Computed values

| Crystal | Symmetry | System | Theory | Volume [Å³ per atom] |
|---|---|---|---|---|
| tetragonal Ta₇Cr | I4/mmm | - | MACE-MPA-0 (machine-learned potential) | 17.3 |
| trigonal GaAl₃N₂P₂ | P3m1 | -0.75% (112̄0) biaxial strain | r2SCAN | 15.2 |